DFT results

PaLuO₄ (P4/mmm, no. 123), temperature: 300 by DFT (r2SCAN) → lattice thermal conductivity in its best direction at 300 K by the Boltzmann equation in r2SCAN 10.91 W/(m K), lattice thermal conductivity in its worst direction at 300 K by the Boltzmann equation in r2SCAN 9.29 W/(m K), ratio of the best direction's lattice thermal conductivity to the worst's at 300 K by the Boltzmann equation in r2SCAN 1.17, mean lattice thermal conductivity with one isotope of each element at 300 K by the Boltzmann equation in r2SCAN 10.38 W/(m K), mean width of the phonons, as a share of their frequency, at 300 K by the Boltzmann equation in r2SCAN 2.8 %, share of the lattice thermal conductivity that is tunnelling between modes at 300 K by the Boltzmann equation in r2SCAN 5 %
LiBeAs (P4/nmm), temperature: 300, grain: 50 by DFT (r2SCAN) → lattice thermal conductivity in its best direction at 300 K by the Boltzmann equation in r2SCAN 10.53 W/(m K), mean lattice thermal conductivity with one isotope of each element at 300 K by the Boltzmann equation in r2SCAN 8.65 W/(m K), share of the heat-carrying phonons' scattering that is by four-phonon collisions at 300 K by the Boltzmann equation in r2SCAN 9 %, free path beyond which half of the heat is carried at 300 K by the Boltzmann equation in r2SCAN 19.2 nm, lattice thermal conductivity along a at 300 K by the Boltzmann equation in r2SCAN 10.53 W/(m K), lattice thermal conductivity along b at 300 K by the Boltzmann equation in r2SCAN 10.53 W/(m K)
LuSeCl (Pbcn, no. 60), temperature: 300 by r²SCAN+D4 → lattice thermal conductivity in its best direction at 300 K by the Boltzmann equation in r2SCAN 6.01 W/(m K), mean lattice thermal conductivity with one isotope of each element at 300 K by the Boltzmann equation in r2SCAN 4.18 W/(m K), share of the heat-carrying phonons' scattering that is by four-phonon collisions at 300 K by the Boltzmann equation in r2SCAN 11 %, free path beyond which half of the heat is carried at 300 K by the Boltzmann equation in r2SCAN 58.6 nm
scheelite-type BiLiF₄, temperature: 300 by DFT (r2SCAN) → lattice thermal conductivity in its best direction at 300 K by the Boltzmann equation in r2SCAN 2.33 W/(m K), lattice thermal conductivity in its worst direction at 300 K by the Boltzmann equation in r2SCAN 1.95 W/(m K), ratio of the best direction's lattice thermal conductivity to the worst's at 300 K by the Boltzmann equation in r2SCAN 1.20, mean lattice thermal conductivity with one isotope of each element at 300 K by the Boltzmann equation in r2SCAN 2.08 W/(m K), mean width of the phonons, as a share of their frequency, in r2SCAN at 300 K 6.5 %, share of the lattice thermal conductivity that is tunnelling between modes in r2SCAN at 300 K 27 %
Na₃NXe (Pm3̄m, no. 221), temperature: 300 by r²SCAN+rVV10 → lattice thermal conductivity in its best direction at 300 K by the Boltzmann equation in r2SCAN 1.67 W/(m K), mean lattice thermal conductivity with one isotope of each element at 300 K by the Boltzmann equation in r2SCAN 1.67 W/(m K), share of the heat-carrying phonons' scattering that is by four-phonon collisions at 300 K by the Boltzmann equation in r2SCAN 31 %, free path beyond which half of the heat is carried at 300 K by the Boltzmann equation in r2SCAN 3.5 nm
Ti₂NdLiO₆ (Pmc2₁, no. 26) by DFT (r2SCAN) → lattice thermal conductivity in its best direction at 300 K by the Boltzmann equation in r2SCAN 4.41 W/(m K), free path beyond which half of the heat is carried at 300 K by the Boltzmann equation in r2SCAN 37.8 nm, mean lattice thermal conductivity with one isotope of each element at 300 K by the Boltzmann equation in r2SCAN 4.35 W/(m K), share of the heat-carrying phonons' scattering that is by four-phonon collisions at 300 K by the Boltzmann equation in r2SCAN 4 %
soluble anhydrite (CaSO₄) (P6₂22, no. 180) by DFT (r2SCAN) → lattice thermal conductivity in its best direction at 300 K by the Boltzmann equation in r2SCAN 3.49 W/(m K), free path beyond which half of the heat is carried at 300 K by the Boltzmann equation in r2SCAN 14.5 nm, mean lattice thermal conductivity with one isotope of each element at 300 K by the Boltzmann equation in r2SCAN 2.72 W/(m K), share of the heat-carrying phonons' scattering that is by four-phonon collisions at 300 K by the Boltzmann equation in r2SCAN 16 %
Na2S2 (P21/c), temperature: 300 by DFT (r2SCAN) → lattice thermal conductivity in its best direction at 300 K by the Boltzmann equation in r2SCAN 1.90 W/(m K), lattice thermal conductivity in its worst direction at 300 K by the Boltzmann equation in r2SCAN 1.27 W/(m K), ratio of the best direction's lattice thermal conductivity to the worst's at 300 K by the Boltzmann equation in r2SCAN 1.49, mean lattice thermal conductivity with one isotope of each element at 300 K by the Boltzmann equation in r2SCAN 1.59 W/(m K), mean width of the phonons, as a share of their frequency, at 300 K by the Boltzmann equation in r2SCAN 5.9 %, free path beyond which half of the heat is carried at 300 K by the Boltzmann equation in r2SCAN 10.6 nm